Simulation summary

A Zn atom (bonded to 4 O; 3.83 Å from the defect) (the lower in shift of 2 such) at an O vacancy holding two H (charge +2; as one H on metal and a hydroxyl; the missing O was bonded to 3 In and 1 Ga; nearest metals In at 2.1 Å, In at 2.2 Å, Ga at 2.3 Å, In at 2.4 Å and Ga at 3.4 Å) in InGaZnO4 (amorphous) was studied in DFT-r2SCAN (remark: not checked against measurements; a learned potential made the glass; without the cell's charged background, about 0.2 eV higher per unit of positive charge; with the core hole its sign may differ), where its initial-state Zn 1s binding-energy shift (relative to its element's mean in the defect-free film) equals 0.14 eV and its initial-state Zn 1s binding-energy shift (relative to the same atom without the defect) equals 0.04 eV.